- WMoSeTe3 (P-3m1), Bi substituting for Te (site 2 of 3), 1 in 18: optB88-vdW (remark: doubtful) net spin magnetic moment per cell 0.224 μ_B, largest local spin magnetic moment μ_spin 0.050 μ_B
- CdHgZnTe3 (Imm2), (010) surface, 4.6 Å film: GLLB-SC theoretical direct gap Eg,dir 2.539 eV
- hexagonal Be3BaO4 (P-62c), F dopant on an O site (5-fold site), 1 of 32 replaced: PBE net spin magnetic moment per cell 1 μ_B, largest local spin magnetic moment μ_spin 0.030 μ_B
- cubic trichromium silicide (Pm-3n): TPSS DOS within ~0.4 eV of EF 0.674 states/eV per atom